First-principles data

1. trigonal Nb₆Mn₃O₁₁ (niobium manganese oxide) (P-3m1), neutral manganese-site vacancy (6-fold site), 40-atom simulation cell: r2SCAN+rVV10 (remark: not the ground state) net spin magnetization integrated over the cell 23 Bohr magnetons, largest local spin magnetic moment μ_spin 4.340 Bohr magnetons
2. WRh7 (Fm-3m), neutral W-on-Rh antisite (next to 12 Rh), 32-atom cell: GGA-PBEsol DOS within ~0.4 eV of E_F 1.002 states/eV per atom
3. cubic Ti-Cu-Al compound TiCu₂Al (Fm-3m), germanium at the titanium position, 1/8 substitution: SevenNet-0 (machine-learned potential) substitution energy 1.65 eV
4. trigonal SrIrGaO₆ (strontium iridium gallium oxide) (P312), lead at the gallium position, 1/6 substitution: r²SCAN unit cell dimension a 5.202 Å, unit cell dimension c 5.327 Å, mean dopant–neighbour distance over the 6 closest atoms 2.182 Å, volume change per atom 1.672 %
5. monoclinic YLuGe₂O₇ (C2), neutral oxygen-site vacancy (site 2 of 4), 33-atom simulation cell, with respect to the elemental phases: HSE (remark: doubtful: it includes the strain energy of another functional's geometry) formation enthalpy 4.08 eV
6. monoclinic Ba₂CN₂Br₂ (C2/m), neutral bromine interstitial, 28-atom simulation cell: r2SCAN+rVV10 net spin magnetization integrated over the cell 1 Bohr magnetons, largest local spin magnetic moment μ_spin 0.109 Bohr magnetons
7. trigonal CsAgPbF₆ (cesium silver lead fluoride) (P312): GGA-PBEsol isotropic shear modulus μ (Hill approximation) 5.71 GPa, Young's modulus (Voigt–Reuss–Hill average) 15.64 GPa, C11 34.41 GPa, C12 25.89 GPa
8. rhombohedral Nb-W compound Nb₃W (R-3m), (0001) facet, film thickness 3.7 Å: DFT-LDA (remark: doubtful: it includes the strain energy of another functional's geometry) surface energy γ 3.20 J m⁻²